DFT results

ordered Y2OsNiSi0.5Ge3.5 [Cm, #8]
functional: r2SCAN
average nearest-neighbor distance around Ge (CN = 3): 2.436 Å
average nearest-neighbor distance around Si (CN = 3): 2.369 Å

ordered SrNiSn0.5Ge1.5 [Cm, #8]
functional: r2SCAN
average nearest-neighbor distance around Ge (CN = 3): 2.488 Å

SnGeSi7C3 [Cm]
functional: r2SCAN
average nearest-neighbor distance around Ge (CN = 3): 2.083 Å
average nearest-neighbor distance around Sn (CN = 3): 2.444 Å

ordered Sn0.75Ge0.25Se [Cmc21, #36]
functional: r2SCAN+rVV10
average nearest-neighbor distance around Ge (CN = 3): 2.567 Å

ordered BaSi1.5Ge0.5 [Imm2, #44]
functional: PBEsol
average nearest-neighbor distance around Ge (CN = 3): 2.495 Å